{"formula": "tantalum phosphide (TaP)", "sg": "P-6m2, #187", "xc": "DFT-PBE", "density of states within about 0.2 eV of the Fermi level [states/eV per atom]": 0.151, "mean Fermi velocity [10⁵ m/s]": 4.010, "shear modulus (Hill average) [GPa]": 125.1, "Young's modulus (Hill average) [GPa]": 311.1, "elastic constant C11 [GPa]": 290.7, "elastic constant C12 [GPa]": 116.7}